Computed values

HSEsol predicts that Li2SnTeO6 [Pnn2] (remark: without LO-TO splitting) has a highest optical phonon frequency at Γ of 814 cm⁻¹.
r²SCAN gives Cd$_3$MnTe$_4$ [Pmm2, orthorhombic] (remark: without LO-TO splitting) a highest optical phonon frequency at Γ of 184 cm⁻¹.